| compound | symmetry | method | remark | computed band gap [eV] |
|---|---|---|---|---|
| Ni2Rh4Pt3 | C2/m | r2SCAN | - | 0.00 |
| Na2KCsSe2 | P4mm | HSE06 | - | 2.90 |
| Ce2NaBr6 | P-31m | HSE06 | - | 0.68 |
| Fe8Hf3Si | R3m | r2SCAN | - | 0.00 |
| AcKS2 | R-3m | HSE06 | - | 3.77 |
| ReMgYb2O6 | P21/c | HSE06 | - | 1.29 |
| scheelite-type rubidium pertechnetate | - | HSE06 | - | 4.93 |
| CuGd2RbS4 | Cmcm | HSE06 | - | 1.96 |
| In2RhLa6 | P-62m | r2SCAN | - | 0.00 |
| InPt3Ba3 | C2/m | r2SCAN | - | 0.00 |
| C12H44Cl2MnN8O10 | P-1 | r2SCAN+U+rVV10 | - | 3.87 |
| CeBaCl5 | C2/c | HSE06 | - | 4.61 |
| Pd3NiTl2Se6 | P-3m1 | HSE06 | - | 0.53 |
| lithium tellurate | P4122 | GW (G₀W₀@r2SCAN) | - | 5.56 |
| Y2HoCs3S6 | C2/m | HSE06 | 4f levels left out | 3.04 |
| Ta3SbP6O24 | R3 | HSE06 | - | 3.58 |